Calculations on monoclinic (P21/c) HfO2 with Ca on 3.12% of the cation sites and compensating vacancies on 1.56% of the O sites (clamped to the polar phase's (001) plane at +1% biaxial strain, in its own lowest orientation, one quasi-random Hf31CaO63 cell) with r²SCAN+rVV10 yield an average effective coordination number of Ca of 5.9, an average first-shell bond length of Ca of 2.276 Å, an average effective coordination number of Hf of 6.7, an average first-shell bond length of Hf of 2.130 Å, an average effective coordination number of O of 3.4 and an average first-shell bond length of O of 2.133 Å.
Calculations on Ca-doped monoclinic Hf0.5Zr0.5O2 (P21/c) with Ca on 3.12% of cation sites and charge-compensating vacancies on 1.56% of O sites (lattice-matched to the polar phase's (111) plane under +2% biaxial strain, own minimum-energy orientation, cation disorder from a single Zr16Hf15CaO63 SQS) with r²SCAN+rVV10 yield an average effective coordination number of Ca of 5.9, an average first-shell bond length of Ca of 2.280 Å, an average effective coordination number of Hf of 6.6, an average first-shell bond length of Hf of 2.123 Å, an average effective coordination number of Zr of 6.6 and an average first-shell bond length of Zr of 2.136 Å.
With r²SCAN+rVV10, we obtain for tetragonal P42/nmc ZrO2 with Ca substituting 3.12% of the cation sites and charge-compensating vacancies on 1.56% of the O sites (lattice-matched to the polar phase's (001) plane under -3% biaxial strain, own minimum-energy orientation, cation disorder from a single Zr31CaO63 SQS) an average effective coordination number of Ca of 6.7, an average first-shell bond length of Ca of 2.293 Å, an average effective coordination number of Zr of 6.6, an average first-shell bond length of Zr of 2.138 Å, an average effective coordination number of O of 3.4 and an average first-shell bond length of O of 2.141 Å.
Calculations on tetragonal P42/nmc HfO2 with Ca substituting 9.38% of the cation sites and charge-compensating vacancies on 4.69% of the O sites (fully relaxed, single Hf29Ca3O61 SQS) with r²SCAN+rVV10 (remark: the tetragonal cell is distorted, and is tetragonal only on average; nearer to cubic than to tetragonal) yield an average effective coordination number of Ca of 6.6, an average first-shell bond length of Ca of 2.364 Å, an average effective coordination number of Hf of 6.7, an average first-shell bond length of Hf of 2.133 Å, an average effective coordination number of O of 3.5 and an average first-shell bond length of O of 2.143 Å.
With r²SCAN+rVV10, we obtain for perovskite SrTiO3 with 4 Ca for Sr in 8 formula units (one quasi-random cell, (110) film at +2% biaxial strain, space group P1) (remark: not checked against measurements; for one orientation of the dopants) an effective CN of Ca atoms of 8.1, a largest calcium shift from the ideal position of 0.48 Å, an average bond length dav of Ti of 1.943 Å, a shortest bond distance involving titanium of 1.814 Å, an effective CN of Ti atoms of 5.4 and a largest titanium shift from the ideal position of 0.22 Å.
With r²SCAN+rVV10, we obtain for non-polar orthorhombic (Pbcn) HfO2 with Ca on 3.12% of the cation sites, compensating vacancies on 1.56% of the O sites and uncompensated vacancies on 1.56% of the O sites (fully relaxed, single Hf31CaO62 SQS) an average effective coordination number of Ca of 5.0, an average first-shell bond length of Ca of 2.274 Å, an average effective coordination number of Hf of 5.7, an average first-shell bond length of Hf of 2.076 Å, an average effective coordination number of O of 2.9 and an average first-shell bond length of O of 2.079 Å.
Calculations on ZrO2 in the antipolar Pbca structure, dual-substituted on the cation sublattice with 3.12% Ca and 3.12% Mo (fully relaxed, single Zr30CaMoO64 SQS) with r²SCAN+rVV10 yield an average effective coordination number of Ca of 6.8, an average first-shell bond length of Ca of 2.308 Å, an average effective coordination number of Zr of 6.8, an average first-shell bond length of Zr of 2.147 Å, an average effective coordination number of Mo of 6.3 and an average first-shell bond length of Mo of 1.976 Å.